formula, space group, system, theory, remark, result
uncovered (111) face of rhodium, -, "C atom (bonded to O, and to 3 Rh of the surface) of intact adsorbed CO, adsorbed at an areal density of 1.01/nm²", r²SCAN+rVV10, -, bond distance R(C–O) 1.18 Å; minimum adsorbate–substrate bond length d(C–Rh) 2.06 Å; length of the longest bond from carbon to surface rhodium 2.07 Å; vertical position with respect to the top non-H surface atom prior to adsorption 1.4 Å
amorphous InGaZnO_x (In/Ga/Zn molar ratio 3/1/2), -, "In atom (bonded to 5 O; 3.97 Å from the defect) at an O vacancy holding two H (charge 0; as two H on metals; the missing O was bonded to 2 In, 1 Ga and 1 Zn; nearest metals In at 2.1 Å, In at 2.1 Å, Ga at 2.3 Å, Zn at 2.8 Å and Ga at 3.3 Å)", LAK on r²SCAN geometries, "such values missed their lab check, which had only other elements; a learned potential made the glass; includes a lasting rearrangement of the glass", QCC C_Q for In-115 -218 MHz
gas-phase reaction Al(CH3CH(CH2)CH3)2(CH3) → Al(CH3CH(CH2)CH3)2 + CH3, -, -, r²SCAN-D4//PBE0-D3(BJ), not checked against measurements, ΔHr(T = 298 K) 320.3 kJ mol⁻¹
Ni(CO)₄ adsorbed on δ-Ni₂Si(100) (b < a < c setting) with Ni termination, -, -, rev-vdW-DF2, "some starts fell apart, so it may be short-lived", nearest-neighbour distance from adsorbate Ni to surface Ni 2.50 Å; nearest surface Ni distance from adsorbate C 1.83 Å; longest Ni–C bond in the adsorbed species 2.05 Å; longest C–O bond in the adsorbed species 1.17 Å
IrH adsorbed on Ir(111), -, -, r²SCAN+rVV10//rev-vdW-DF2, the same calculation in rev-vdW-DF2 missed its lab check, formation energy relative to Ir(s) and H₂(g) 1.24 eV
low-density a-InGaZnO₄ model with ρ = 4.75 g·cm⁻³, -, "O atom (of a hydroxyl; neighbours Zn at 2.21 Å (which has 4 O), In at 2.26 Å (6 O), In at 2.43 Å (6 O); H at 0.973 Å; 0.97 Å from the defect) at interstitial H (charge +1; as a hydroxyl; nearest metals Zn at 2.6 Å, In at 2.6 Å, In at 2.7 Å, Ga at 3.3 Å and Ga at 3.6 Å)", r²SCAN ΔSCF, "a learned potential made the glass; includes a lasting rearrangement of the glass; without the cell's charged background, about 0.2 eV higher per unit of positive charge", "O 1s chemical shift in binding energy, referenced to the average of all O sites in the defect-free film 1.59 eV"
"C2H4 adsorbed on AlN(0001), with NH2 on three in four of the top Al atoms and NH3 on the rest", -, "coverage 1.00 per nm², intact", RPBE-D3//r²SCAN+rVV10, not checked against measurements; the slab has an unscreened polarization field, E_ads (negative for stable adsorption) -0.23 eV
monoclinic ordered Hf₀.₅Zr₀.₅O₂, Pc, "oxygen divacancy, ordered phase of the alloy, minimum-energy defect configuration at each q", DD-r²SCAN, its two charges lie on unlike sites or axes; not checked against measurements, "trap level Et − Ev (2-/0) 5.39 eV; pressure coefficient of the (0/-2) charge transition level with respect to the valence band edge 13 meV/GPa; d(EC − ET)/dp, 0/-2 level 1 meV/GPa"
H-covered 2×2 GaP(001) surface, -, "reaction InCH3(g) + H* → InH(CH3)* (insertion in a surface bond) at a surface P atom, one H atom per surface dimer, 1.18 nm² supercell", rev-vdW-DF2//r²SCAN+rVV10, not checked against measurements, "forward reaction barrier from the adsorbed state 0.54 eV; ETS relative to separated reactants -0.03 eV; reverse barrier 0.98 eV; Ea,overall (largest energy increase from any state to a later one) 0.54 eV"
AlClF₂ adsorbed on the Al/Co-terminated CoAl(110) surface, -, -, rev-vdW-DF2, -, "zero-point energy change on adsorption (ΔZPE) 0.01 eV; q_Bader(ads) -0.25 e; work-function difference between the surface with and without the adsorbate, one adsorbate per 0.91 nm² 0.79 eV; highest harmonic vibrational frequency of the adsorbate 812 1/cm"
zinc-blende AlP, F4̄3m, "Sn at the Al position, charge state +1, free-carrier scattering neglected, defect concentration 1 × 10²⁰ cm⁻³", r²SCAN + T-matrix and Boltzmann transport, this method missed its lab check on dopants that give free carriers; the defect's scattering is probably a little low, mean phonon-defect scattering rate τ⁻¹ at 1 THz from the force-constant perturbation VK alone 0.0068 ns⁻¹; mean phonon-defect scattering rate τ⁻¹ at 1.5 THz from the force-constant perturbation VK alone 0.050 ns⁻¹; mean phonon-defect scattering rate τ⁻¹ at 2 THz from the force-constant perturbation VK alone 0.20 ns⁻¹; mean phonon-defect scattering rate τ⁻¹ at 3 THz from the force-constant perturbation VK alone 1.5 ns⁻¹; mean phonon-defect scattering rate τ⁻¹ at 4 THz from the force-constant perturbation VK alone 9.9 ns⁻¹; mean phonon-defect scattering rate τ⁻¹ at 6 THz from the force-constant perturbation VK alone 5.0 ns⁻¹
Cl_Se substitutional impurity in unsupported Janus monolayer WSSe with 2H structure, -, -, HSE06 hybrid DFT, "such sites, shapes and spins missed their lab check", "net spin magnetic moment (q = -1) 0.0 Bohr magnetons; nearest-neighbor Cl–W distance in charge state -1 2.57 Å; Cl Bader charge, charge state -1 -0.61 e"
Mo(PhEt)2 adsorbed on Mo(110) precovered with 9.1 O per nm², -, "1.75 nm² cell, PhEt: ethylbenzene", rev-vdW-DF2, "includes a transfer of charge that depends on the cell, and is probably overstated", "q_Bader(ads) 0.66 e; work function change upon adsorption, ΔΦ -1.85 eV; highest harmonic vibrational frequency of the adsorbate 3136 1/cm"
"hydroxylated (010) surface of β-Ga₂O₃ with terminal and bridging OH densities of 5.8 and 5.8 nm⁻², respectively", -, "reaction O-GaEt2* + H2O → O-GaEt(OH)* + C2H6 (co-reactant's ligand exchange; following O-H* + GaEt3 → O-GaEt2* + C2H6; the grafted Ga is bonded to one O and one OH of the surface), 1.37 nm² surface cell", r²SCAN+rVV10, -, zero-point energy correction to the activation energy from the adsorbed state -0.15 eV; ΔE_ZPE of the TS with respect to the separated reactants -0.03 eV; ΔZPE_ads before reaction 0.12 eV; zero-point energy correction to the reaction energy from the separated reactants to the separated products 0.05 eV
gas-phase conversion of AlH(CH₃)₂ to AlH(CH₃)Cl via protonolysis by HCl with release of CH₄, -, -, PW6B95-D3(BJ)//ωB97X-D3(BJ), the same calculation in ωB97M-V missed its lab check on activation energies, enthalpy barrier at 298 K with respect to the free reactants on the singlet potential energy surface -5.7 kJ mol⁻¹
wurtzite GaN with Lu on 8.33% of the cation sites, -, "(0001) film at 0% biaxial strain, one quasi-random Ga44Lu4N48 cell, uniform polarization reversal through the layered hexagonal structure", r2SCAN meta-GGA, the same calculation in r2SCAN+rVV10 missed its lab check; real films switch at far lower fields, "ideal coercive field from the steepest point of the switching energy profile, forward 40.9 MV/cm; backward-switching intrinsic Ec, from the steepest gradient of the energy–polarization path 41.0 MV/cm"
orthorhombic NbPd₂, Immm, -, r²SCAN + Boltzmann transport, this method missed its lab check, "phonon-limited electrical resistivity along a at 295 K 9.85 μΩ-cm; ρb(295 K), phonon-limited 10.5 μΩ-cm; phonon-limited electrical resistivity along c at 295 K 20.5 μΩ-cm; ρph,avg at 295 K (average over directions) 12.2 μΩ-cm"
two Os₂Al₃-type Ru₂Al₃(110) crystals separated by 7 atomic planes of rock-salt TaN(111) with Ta termination, -, "bottom-to-top order, 4:15:4 commensurate interface supercell (surface cells per layer), max. strain 3.2%, layer-to-layer twist of close-packed rows 11°, then 11°", PBEsol + Landauer transport, the same calculation in r2SCAN missed its lab check on sharp joins of pure metals; an idealized interface, area-specific resistance 4.40 fΩ m²; mean electron reflectivity 69.6 %; conductance per area from the Landauer formula 0.1581 ×10¹⁵ S/m²
AlAs, -, "vacancy on As's site, charge state +3, free-carrier scattering neglected, defect concentration 1 × 10²⁰ cm⁻³", r²SCAN + T-matrix and Boltzmann transport, this method missed its lab check on dopants that give free carriers; the defect's scattering is probably a little low; a lower structure may have been missed; this charge state may not be the stable one, average inverse phonon lifetime due to defects at 0.5 THz 0.17 ns⁻¹; average inverse phonon lifetime due to defects at 1 THz 3.0 ns⁻¹; average inverse phonon lifetime due to defects at 1.5 THz 20 ns⁻¹; average inverse phonon lifetime due to defects at 2 THz 93 ns⁻¹; average inverse phonon lifetime due to defects at 3 THz 140 ns⁻¹; average inverse phonon lifetime due to defects at 4 THz 150 ns⁻¹
the reaction Al(C2H5)2(acac)* → Al(C2H5)2* + acac* on Al/Rh-terminated RhAl(110), -, acac: acetylacetonate, harmonic transition-state theory on RPBE//rev-vdW-DF2, "only an estimate, as no saddle converged", "300 °C reverse rate constant per site at unit coverages, log10(k/s⁻¹) 7.7; log10 of the reactive sticking probability at 300 °C -23.4"
bare TiN(100), -, "reaction [C5H7O2]* + Ru(EtCp)2 → EtCp* + [C5H7O2]Ru(EtCp)* (Ru(EtCp)2 = bis(ethylcyclopentadienyl)ruthenium) at a full inhibitor layer of acetylacetone (enol) (bound by Hacac → C5H7O2* + ½ H2; 3.4 per nm²), 1.78 nm² cell, gas at 10 Pa", transition-state theory on r²SCAN+rVV10, "not checked against measurements; a structure isn't fully relaxed; a surface atom is drawn up, over an unknown barrier; from a constrained structure, not a true saddle; its electronic state is in doubt; the final products' energy is unknown; with estimated vibrations", "log10 of net reaction events per site per second at 150 °C, disregarding competing reactions -87.1; log10 of net reaction events per site per second at 250 °C, disregarding competing reactions -70.6; log10 of net reaction events per site per second at 350 °C, disregarding competing reactions -59.4"
a-TiO₂ (4.1 OH/nm²), -, "reaction O-H* + Ru(acac)3 → O-Ru(acac)2* + Hacac (Ru(acac)3 = tris(acetylacetonato)ruthenium), 1.46 nm² supercell", HSE06-D3(BJ)//r²SCAN+rVV10, not checked against measurements; one patch of a glass that a learned potential made, "adsorbed-product state energy with respect to the isolated reactants -1.41 eV; overall reaction energy, separated reactants to separated products 0.31 eV; ΔE, separated reactants → separated products, annealed surface -0.73 eV; E_des of the gaseous product 1.73 eV"
am-Al₂O₃ with a surface F concentration of 7.2 at./nm², -, "surface Al atom (bonded to F and 3 O, and to 2 F of the adsorbate; 3.4 Å below the adsorbate-free surface's top heavy atom) beside intact adsorbed SiF4, adsorbed at an areal density of 0.90/nm²", r²SCAN+rVV10, "one small patch, and a learned potential made the glass; the surface is metastable, as it has a lower form; at best metastable, as a reacted form is lower; a bond of the surface opens", bond distance R(Al–F) 1.76 Å; shortest Al–O bond length 1.80 Å; maximum bond distance r_max(Al–O) 1.87 Å; shortest Al–F_ads bond distance 1.98 Å; longest Al–F(ads) bond length 2.00 Å
vacancy of O at the 180° domain wall on (11-20) in R3c LiNbO3, -, "Y domain wall, defect in charge state +2 at fractional (0.25, 0.625, 0.875) of the non-polar rhombohedral parent cell, 82 Å² of wall area per defect", LDA on r²SCAN+rVV10 geometries, "not checked against measurements; uncorrected for its images' field, which can attract the wall", energy of attraction between the defect and the domain wall (negative if they repel) 0.064 eV; magnitude of ΔE between the domains on either side of the wall 0.011 eV
otherwise H-covered Si(001)-2×1, -, "reaction Ge2H6(g) → GeH3* + GeH3* (dissociative adsorption) at neighbouring atoms of two dimers in one row (bare Ge and bare Ge), 2.36 nm² cell", RPBE//r²SCAN+rVV10, r2SCAN+rVV10 missed its lab check on barriers, "forward reaction barrier from the adsorbed state 0.65 eV; ETS relative to separated reactants 0.78 eV; reverse barrier 2.41 eV; Ea,overall (largest energy increase from any state to a later one) 0.78 eV"
RuCl(CO)₃* → RuCl(CO)₂* + CO* on Ru/Si-terminated RuSi(110) with the CsCl structure, -, -, rev-vdW-DF2, this method puts whole depositions too far uphill, "surface reaction energy ΔE, each adsorbate in its own cell -0.46 eV"
4H-CSi, -, "Fe at an interstitial site, polytype 4H, defect charge -2, defect conc. 1E20/cm3, excl. free-carrier scattering, directional avg.", r²SCAN + T-matrix and Boltzmann transport, this method missed its lab check on dopants that give free carriers; the defect's scattering is probably a little low, κ_lat(200 K) 328 W/(m·K); κ_lat(400 K) 142 W/(m·K); κ_lat(600 K) 96.2 W/(m·K)
gas-phase reaction Zr(NMe2)3(OEt) → Zr(NMe2)3 + OEt, -, -, r²SCAN-D4//PBE0-D3(BJ), not checked against measurements, BDE_298 454.6 kJ mol⁻¹
cubic Ta, Im3̄m, "free-standing 3.04 nm thick (110) film, at 300 K, for charge transport in the [11̄1̄] direction in a slab of 13 atomic planes", r2SCAN meta-GGA, not checked against measurements; a lower magnetic state may have been missed, Sharvin conductance per width GSh/W at a Fermi-level offset of -0.2 eV 60.1 G₀/nm; Sharvin conductance per width GSh/W at a Fermi-level offset of -0.1 eV 57.7 G₀/nm; Sharvin conductance per width GSh/W at a Fermi-level offset of +0.1 eV 51.4 G₀/nm; Sharvin conductance per width GSh/W at a Fermi-level offset of +0.2 eV 49.2 G₀/nm
"(Y_Hf, V_O) defect pair at the 180° domain wall parallel to (010) in the polar orthorhombic Pca2₁ phase of HfO₂", -, "defect complex of charge +1 at (0, 0, 0) and (-0.25, -0.25, 0.25) in the paraelectric parent cell, 3-coordinated O site, one per 53 Å² of wall, tetragonal pattern unreversed, polar layers unshifted, oxygen staying within its cation tetrahedron as the wall advances", HSE06 on r²SCAN+rVV10 geometries, "not checked against measurements; the wall slides freely from some places; only estimated from the clean wall's barrier; uncorrected for its images' field, which can attract the wall", "ΔE_barrier for the DW to pass the defect, overall, easier direction 1.380 eV; overall DW propagation barrier across the defect site (harder direction) 1.452 eV"
the gas-phase reaction TiCl3(dmae) → TiCl3 + dmae, -, dmae: 2-dimethylaminoethoxo, PBE0-D3(BJ), not checked against measurements, BDE_298 402.0 kJ mol⁻¹; reaction entropy at a temperature of 298 K and a pressure of 1 bar 215 J/(mol K)
reaction Co(acac)* → Co* + acac* on Co(0001), -, acac: acetylacetonate, r²SCAN+rVV10//rev-vdW-DF2, the same calculation in rev-vdW-DF2 missed its lab check; the saddle has no imaginary mode on a rigid slab, Ea from the adsorbed reactant 0.57 eV